DFT results

We ran r2SCAN on orthorhombic AuAgRhY (Pmmm) and found that its states at the Fermi level per eV per atom of its element (Y 4d) is 0.10, its states at the Fermi level per eV per atom of its element (Rh 4d) is 0.060, its states at the Fermi level per eV per atom of its element (Ag 4d) is 0.022 and its states at the Fermi level per eV per atom of its element (Au 5d) is 0.019.